First-principles data

Task: estimate the PET-OMAD-S (machine-learned potential) result for Sn2Ga6Cu3Ca3Si [C2].
Answer: volume per atom 19.2 Å3/atom

Q: What does TPSS give for the W_Mo defect (next to 3 C and 3 N) in Mo2Ta2CN3 [P3m1] (25% W substitution)?
A: The mean density of states in a window of roughly ±0.4 eV centred on EF is 0.322 states/eV per atom.

Task: estimate the EAM (force field) result for Mo2TaTi [Cmcm].
Answer: shear modulus (VRH average) 85.98 GPa, Hill Young's modulus EH 225.7 GPa, Poisson's ratio νH in the Hill approximation 0.312, polycrystalline longitudinal sound velocity 5.457 km s⁻¹, isotropic aggregate VS 2.851 km s⁻¹ and θD from elastic constants 372.9 K

Task: estimate the r²SCAN result for the AlGa2In2Sb5(100) surface [I-4m2] (6.7 Å thick).
Answer: CBM depth below vacuum 4.57 eV

Task: estimate the HSE06 result for the Ga_Sn defect (3-fold site) in SnSTe [R3m] (substitution level 1/8) (remark: doubtful: it includes the strain energy of another functional's geometry).
Answer: substitution energy 0.05 eV

Q: What does r²SCAN give for TaIn3O4 [Imm2]?
A: The me* is 0.44 mₑ.

Q: What does rVV10+SOC give for NbVB [I4/mmm]?
A: The bulk modulus is 232 GPa.

Task: estimate the r²SCAN result for the PdRb2F3Cl(110) surface [Amm2] (3.5 Å thick).
Answer: E_vac − E_VBM 5.33 eV

Q: What does MACE-MPA-0 (machine-learned potential) give for YNiZn4 [P-6m2]?
A: The C44 is 55.84 GPa and the Poisson's ratio νH in the Hill approximation is 0.261.

Q: What does r²SCAN give for the N_O defect in a sheet of CrOCl (25% N substitution) (remark: doubtful)?
A: The WF is 6.67 eV.

Q: What does PBEsol give for the Ru_Ni^{0} defect (12-fold site) in SnAl3Ni4RuLa6 [P-6m2] (vs. pure elements, 30 atoms/cell)?
A: The formation energy E_f is 0.43 eV.

Q: What does AM05 give for InTiMg4 [Amm2] (remark: doubtful: it includes the strain energy of another functional's geometry)?
A: The formation energy is 0.08 eV per atom.

Q: What does r²SCAN give for the (10-10) surface of SrAu4CuGa2 [R-3m] (5.1 Å film)?
A: The surface formation energy is 0.70 J m⁻².

Q: What does r2SCAN-L give for MoSi2-type PdTi2?
A: The mean density of states in a window of roughly ±0.4 eV centred on EF is 0.759 states/eV per atom.

Q: What does HSE03 give for the (10-10) surface of CaNi2 [P63/mmc] (8.6 Å film) (remark: doubtful: it includes the strain energy of another functional's geometry)?
A: The surface formation energy is 0.98 J m⁻².

Task: estimate the PET-OMat-S (machine-learned potential) result for the Re_Mo defect (next to 2 Mo, 8 Pt and 2 W) in Pt2MoW [Pm] (substitution level 1/8).
Answer: substitution energy 0.30 eV

Experiment gives undoped In2O3 (cubic, Ia-3) a band gap of 2.8 eV.
Task: estimate the HSE06 result for W substituting for In (site 1 of 2) in bixbyite In2O3 [Ia-3] (1 in 16) (remark: doubtful: the moment doesn't fit the electron count, so bands are partly filled on this k-mesh).
Answer: computed largest energy gap near the Fermi level 2.496 eV, computed HOMO-LUMO energy gap ΔEHL 0.000 eV, net μ_spin per cell 2.75 μB and maximum local spin moment 1.962 μB

Task: estimate the HSE06 result for the H_i^{0} defect in Zn2AgPd8 [C2/m] (cell size N_atoms = 33).
Answer: mean density of states in a window of roughly ±0.4 eV centred on EF 0.411 states/eV per atom

Q: What does PBEsol give for RhZrHf4 [P4/mmm] (remark: without LO-TO splitting)?
A: The top zone-centre optical mode is 164 cm⁻¹.

Q: What does HSE12 give for Cu4CaSi3 [P4/mmm]?
A: The mean density of states in a window of roughly ±0.4 eV centred on EF is 0.272 states/eV per atom.

Q: What does HSE03 give for the Nb3Ge2(100) surface [P4/mbm] (13.6 Å thick)?
A: The WF is 4.23 eV.

Q: What does r²SCAN give for the P_i^{0} defect in Pt3CaP [I4mm] (vs. pure elements, 25 atoms/cell) (remark: doubtful: the cell, or its vacuum, may be too small for this result)?
A: The formation energy E_f is 2.03 eV.

Q: What does WC give for the Vac_Cl^{0} defect in a sheet of LaH2Cl (cell size N_atoms = 72) (remark: doubtful)?
A: The E_vac − E_VBM is 4.18 eV.

Task: estimate the r²SCAN result for the Ru_V defect in VScO4 [C2/c] (substitution level 1/4).
Answer: substitution energy 6.37 eV